With r2SCAN+rVV10//rev-vdW-DF2, we obtain for the H-transfer step from adsorbed NH$_{2}$NH to the Ni(111) surface, NH$_{2}$NH* → NHNH* + H* (remark: not checked against measurements) a Δ$_{r}$E for separately adsorbed species of 0.14 eV.
Calculations on V_O defect in the interface region of a-HfO$_{2}$ on a-InGaZn$_{4}$O$_{7}$ (0.6 Å into the amorphous InGaZn4O7 from interface 1, at a site bonded to 1 Ga + 1 Hf + 1 Zn, Fermi level at the VBM of amorphous InGaZn4O7, against O2 molecules) with r²SCAN (remark: one site in one model; not converged with the cell's size; not checked against measurements) yield a formation energy, charge state +1 of 3.19 eV.